According to PBEsol ΔSCF on r²SCAN+rVV10 geometries, an N atom (in C6H19N3OTa; bonded to 2 C and Ta, and to Hf of the surface) of the adsorbed product of the step O-Ta(NMe2)4* + H2O → O-Ta(NMe2)3(OH)* + HNMe2 (earlier: Ta(NMe2)5 binds at O-H and loses NMe2 as HNMe2) on hydroxylated monoclinic HfO2(-111), with 2.3 terminal OH and 2.3 bridging OH per nm² (coverage 0.76 per nm²) (remark: not checked against measurements; the product may have lower forms) has a nitrogen 1s core-level binding-energy shift relative to N bonded to 2 C and Ta in gaseous Ta[N(CH3)2]5, mean of 5 atoms of this kind of 0.32 eV.
According to r²SCAN ΔSCF, Hg on Ti's site in rutile TiO2 (P42/mnm) (charge -2, atom: Ti with 6 O at 1.86 to 2.00 Å, 3.0 Å from the defect) (remark: such values missed their lab check, which had only other elements) has a ΔBE(Ti 2p) vs. defect-free bulk of -0.38 eV, a Ti 2p BE shift due to initial-state effects, relative to the perfect lattice of -0.33 eV and a final-state contribution to the Ti 2p core-level shift relative to the perfect crystal of -0.05 eV.
At the harmonic transition-state theory on RPBE//rev-vdW-DF2 level, the reaction Hf(cyclo[CCHCHCHCH])(CH3)2(Cp)* → Hf(CH3)2(Cp)* + cyclo[CCHCHCHCH]* on Si-terminated HfSi(210) (axes b < c < a) (remark: an adsorbate's ring lies on the surface, and has nearly left its metal) shows a log10 of the forward rate constant in s⁻¹ at 200 °C of 7.2, a log10 of the forward rate constant in s⁻¹ at 300 °C of 8.3 and a log10 of the forward rate constant in s⁻¹ at 400 °C of 9.1.
According to RPBE ΔSCF on r²SCAN+rVV10 geometries, an N atom (in C11H24HfN3, which has no bond to the surface; bonded to 2 C and Hf; one of 2 alike) of reacted HfCp(NMe2)3 (turned into C11H24HfN3 (with H from the slab, with no bond to the surface)) on (111) surface of TiN with a full oxygen overlayer where the next nitrogen layer would lie and hydrogen on every third oxygen atom (coverage 0.62 per nm²) (remark: not checked against measurements; an idealized termination; other products may be lower; the hole is probably overscreened in this small cell; a charge-transfer final state, so the main line may lie higher) has a core-level N 1s binding-energy shift (relative to N bonded to 2 C and Hf in gaseous HfCp(NMe2)3, a mean over 3 such atoms, after adding the adsorbate-free surface's work function) of 0.21 eV.
According to harmonic transition-state theory on optB88-vdW//rev-vdW-DF2, the reaction H2* → 2 H* on Ni-terminated δ-Ni2Si(100) (axes b < a < c) precovered with 13.4 Si per nm² (1.05 nm² cell) (remark: the same calculation in rev-vdW-DF2 missed its lab check on clean surfaces' barriers) has a log10 of the forward rate constant in s⁻¹ at 200 °C of 1.9, a log10 of the forward rate constant in s⁻¹ at 300 °C of 3.2, a log10 of the forward rate constant in s⁻¹ at 400 °C of 4.2 and a reactive sticking coefficient at 300 °C (log10) of -8.1.
At the r²SCAN+rVV10 with HSE06 band edges + a hydrogenic model with r²SCAN's band mass level, an Agᵢ center in rhombohedral Bi₂Te₃ (R3̄m, no. 166) (in the growth that favours it most, with chemical potentials relative to the elements of 0 eV for Ag) (remark: a lower state may be missing; not checked against measurements) shows a defect formation energy at the valence band maximum (q = 0) of 0.73 eV.
At the HSE06 on r²SCAN geometries level, an additional rhodium atom in the amorphous Na₂Si₂O₅ matrix (Fermi level at mid-gap) (remark: not checked against measurements; a learned potential made the glass) shows a stable charge state q of 1 e.
At the DFT-HSE06 level, a Cu_Al center in ordered In₀.₅Al₀.₅P (P4̄m2, no. 115) (with the pure elements as reservoirs) (remark: not converged with the cell's size; not checked against measurements) shows a defect formation energy at the valence band maximum (q = 0) of 3.25 eV.